1. RhAl3(111) surface [Pm-3m, No. 221], 6.7 Å thick film: GGA-PBE calculated energy band gap 0.00 eV
2. W2Se3Te [Pmc21, No. 26], freestanding sheet, 2-layer: PBE+D3(BJ) mean nearest-neighbor separation 2.568 Å, out-of-plane distance between the outermost atoms 10.17 Å, mean interlayer d-spacing 6.584 Å
3. NbPt2(001) surface [Immm, No. 71], 4.2 Å thick film: RPBE vacuum work function 5.28 eV
4. Ba2HfZrO6 [P4/mmm, No. 123]: GGA-PBEsol cell length a 5.901 Å, c-axis lattice parameter 4.172 Å
5. In3GaAs2Sb2 [Cm], (010) surface, 8.8 Å film: PET-MAD-S 1.6 (machine-learned potential) surface energy γ 0.51 J/m2
6. Fe, slab cut parallel to the (001) plane, ~10 Å thick: GGA-PBE density of states within about 0.2 eV of the Fermi energy 1.160 states/eV per atom, spin polarisation in the vicinity of the Fermi level -12.43 %, maximum atom-resolved spin moment 2.920 μB
7. L12 PtNi3(111) surface, 4.2 Å thick film: PW91 (remark: doubtful) net magnetic moment μ 0.66 μB per atom
8. PbBr2 [P63mc, No. 186]: HSE06@PBE calculated widest gap in the density of states around E_F 3.308 eV, calculated gap between the highest occupied and lowest unoccupied levels 3.308 eV [measured: PbBr2 (Pnma): band gap 4.23 eV (from exciton spectrum)]
9. MgCdTe2 [R3m, No. 160], Ga at the Cd position, 1 out of 7: r²SCAN (remark: doubtful: the moment doesn't fit the electron count, so bands are partly filled on this k-mesh) net spin magnetisation per cell 0.750 μB, maximum atom-resolved spin moment 0.181 μB
10. B20 RhSi(001) surface [P213, No. 198], 7.1 Å thick film: HSE06 vacuum work function 4.76 eV
11. NiFe(100) surface [C2/m, No. 12], 8.3 Å thick film: r²SCAN (remark: doubtful: it includes the strain energy of another functional's geometry) surface energy γ 2.10 J/m2
12. YAl3PN3 [Cm, No. 8]: GGA-PBE hole effective mass (harmonic mean over directions) 0.416 mₑ, formation energy referenced to the Cm phases of YAl3N4 and YAl3P4 -49.97 meV atom⁻¹